We ran DFT (r2SCAN) on PbSi2O6 (space group #5) (remark: or more) and found that its energy separation to the next conduction band at the CBM is 5.00 eV and its smallest splitting between the lowest and next conduction bands near the conduction band minimum is 5.00 eV.